Calculated properties

1. B diffusion along the Σ9 (114)[1-10] symmetric tilt grain boundary in bcc W: DFT-r2SCAN (remark: this method missed its lab check) energy of the substitutional B above the most stable state of B there 2.17 eV, energy of the interstitial B above the most stable state of B there 0.00 eV